Simulation summary

lithium lanthanum antimonide (Li<sub>3</sub>LaSb<sub>2</sub>) (P-3m1) by LC-ωPBE (remark: without LO-TO splitting) => highest optical phonon frequency at Γ 386 cm⁻¹
intermetallic W<sub>5</sub>Ta<sub>4</sub> (C2/m) by PBEsol (remark: without LO-TO splitting) => highest optical phonon frequency at Γ 204 cm⁻¹